Crystal	Space group	Case	Theory	Remark	Result
In7Ge5	Pmm2	-	HSE06	-	average DOS within approximately ±0.4 eV of the Fermi level 0.371 states/eV per atom
BiIn2ScTe6 (bismuth indium scandium telluride)	Cm	-	r²SCAN+D3(BJ)	-	volume per atom 32.4 Å³/atom
Na2PtS2	Immm	-0.8% uniaxial strain along [010]	PET-OMAD-S+D3(BJ) (machine-learned potential)	-	volume per atom 18.4 Å³/atom
Fe2PdB2	P4/mbm	-	r²SCAN	doubtful	enthalpy of formation -0.06 eV per atom
Ta4Os2NiPdSn4	I-4	+3% biaxial strain in the (001) plane	r²SCAN0+SOC	-	calculated VBM–CBM gap 1.24 eV
Pt2VTeSe5	Cm	-	PBEsol	without LO-TO splitting	top zone-centre optical mode 339 cm-1
LaZnGa3	I-4m2	-	LDA	-	average DOS within approximately ±0.2 eV of the Fermi level 0.288 states/eV per atom
intermetallic Fe2Pt3Co7	C2/m	-	PBEsol	without LO-TO splitting	top zone-centre optical mode 271 cm-1
AgAlSeSO8	C2/m	ordered, space group C2/m, 100% unlike pairs	HSE06	-	energy relative to the Cm ordering -2.620 meV/atom
K2MgCoH6 (potassium magnesium cobalt hydride)	P-3m1	-	r²SCAN	-	ρ_calc 2.002 g/cm3; ⟨d_NN⟩ 1.868 Å; lattice constant a 5.769 Å; c-axis lattice parameter 4.820 Å; mean bond length between the Mg site and its 6 nearest neighbours 1.985 Å
SnW2Se8	P-3m1	-	rev-vdW-DF2	-	average DOS within approximately ±0.4 eV of the Fermi level 0.545 states/eV per atom
Rb2CaMgAs2 (rubidium calcium magnesium arsenide)	P-4m2	-	PBEsol	-	volume per atom 30.9 Å³/atom
C14H12Cl6Si2	P-1	-	HSE06+D3	-	lattice constant a 6.438 Å; lattice constant b 8.639 Å; c-axis lattice parameter 9.500 Å; ρ_calc 1.610 g/cm3; ⟨d_NN⟩ 1.318 Å; shortest C–neighbor distance in the first coordination shell 1.082 Å
intermetallic Co5CuAl4	P4/mmm	keeping the Ir5CuAl4 lattice	PBEsol+DMFT	-	calculated VBM–CBM gap 0.00 eV
C6Al2Cl10N2S4	P-1	under an applied pressure of 1 GPa	LDA	-	reciprocal of the direction-averaged inverse hole effective mass 2.442 m0
Al4NPSb2	R3m	keeping the Ga4NPSb2 lattice	r²SCAN	-	calculated VBM–CBM gap 0.00 eV